DFT (r2SCAN) predicts that AuNiHf4P2 [Pm, no. 6] has a per-atom electron population of the occupied Hf(5d) states of 3.1, a centroid of the occupied Hf 5d PDOS (E_F = 0) of -2.63 eV, a per-atom electron population of the occupied Ni(3d) states of 8.7, a centroid of the occupied Ni 3d PDOS (E_F = 0) of -2.54 eV, a per-atom electron population of the occupied Au(5d) states of 9.3 and a centroid of the occupied Au 5d PDOS (E_F = 0) of -6.11 eV.